Computed values

Task: estimate the r2SCAN meta-GGA result for lutetium magnesium chromium sulfide (LuMg<sub>2</sub>Cr<sub>3</sub>S<sub>8</sub>) (R-3m).
Answer: m<sub>e</sub>* in the ab plane 0.85 mₑ and electron effective mass along the c axis 17 mₑ

Task: estimate the r2SCAN meta-GGA result for gallium chromium selenide (Ga<sub>6</sub>Cr<sub>4</sub>Se<sub>15</sub>) (Cm).
Answer: electron effective mass along a direction 9° from [101] 4.2 mₑ, electron effective mass along b 8.9 mₑ and electron m* at 23° relative to the a axis 17 mₑ

Q: What does r2SCAN+U+rVV10 give for silver vanadium bromide (AgVBr<sub>4</sub>) (C2/c)?
A: The electron m* at 8° relative to the a axis is 3.1 mₑ, the electron effective mass along b is 8.1 mₑ and the electron effective mass at 8° from the normal to the ab plane is 9.6 mₑ.

Task: estimate the r2SCAN+U+rVV10 result for VOI (Pmmn).
Answer: electron effective mass along b 1.6 mₑ and m<sub>e</sub>* along a 2.4 mₑ

Task: estimate the r2SCAN+U result for Rb<sub>3</sub>U<sub>2</sub>O<sub>5</sub>F<sub>2</sub> (Cmcm).
Answer: electron effective mass along b 5.3 mₑ, electron effective mass along the c axis 8.3 mₑ and m<sub>e</sub>* along a 9.8 mₑ

Task: estimate the r2SCAN meta-GGA result for thallium copper titanium selenide (TlCuTiSe<sub>3</sub>) (P2<sub>1</sub>/m).
Answer: electron effective mass along b 0.66 mₑ, effective mass m<sub>n</sub>* for electrons 7° away from the c axis 3.2 mₑ and electron mass in a direction 7° away from the perpendicular to the b–c plane 6.0 mₑ

Q: What does r2SCAN+rVV10 give for C6H14CuN2O6 (P21)?
A: The electron effective mass along b is 21 mₑ.

Q: What does r2SCAN+rVV10 give for Ca<sub>3</sub>BrCl<sub>5</sub> (Cmmm)?
A: The electron effective mass along the c axis is 0.62 mₑ, the electron effective mass along b is 1.1 mₑ and the m<sub>e</sub>* along a is 1.4 mₑ.

Q: What does r2SCAN meta-GGA give for lanthanum oxyfluoride (Pnma)?
A: The electron effective mass along b is 4.0 mₑ, the electron effective mass along the c axis is 4.2 mₑ and the m<sub>e</sub>* along a is 4.7 mₑ.

Q: What does r2SCAN meta-GGA give for LiPr(SO<sub>4</sub>)<sub>2</sub> (P2<sub>1</sub>/c)?
A: The electron effective mass along b is 0.99 mₑ, the electron effective mass along the c axis is 6.1 mₑ and the electron effective mass m* parallel to the reciprocal axis a* is 38 mₑ.

Q: What does r2SCAN+U give for potassium iron fluoride (K<sub>6</sub>FeF<sub>12</sub>) (R-3)?
A: The m<sub>e</sub>* in the ab plane is 13 mₑ and the electron effective mass along the c axis is 9.4 mₑ.

Task: estimate the r2SCAN meta-GGA result for EuBr2·H2O (Pnma).
Answer: electron effective mass along b 0.33 mₑ, electron effective mass along the c axis 0.43 mₑ and m<sub>e</sub>* along a 0.47 mₑ